DFT results

compound & case & method & remark & electron affinity (from the bulk band edge, mean of both faces) [eV] \\
\hline
substrate-free HfO$_2$ film 2 cation layers thick, cut parallel to the (100) plane of the monoclinic P21/c crystal & clean surface & one-shot HSE06 on r2SCAN+rVV10 orbitals and geometries & not checked against measurements; the k-mesh can miss a band edge & 2.68 \\